DFT results

| crystal | symmetry | case | functional | remark | harmonic average of the effective mass of holes over crystal directions [m0] |
|---|---|---|---|---|---|
| CdSnO3 | Cm | +2% biaxial strain in the (100) plane | DFT (PBE) | doubtful: the gap is so narrow that the bands may be inverted | 0.269 |
| K2PdC2 | P-3m1 | - | DFT (PBEsol) | doubtful | 0.744 |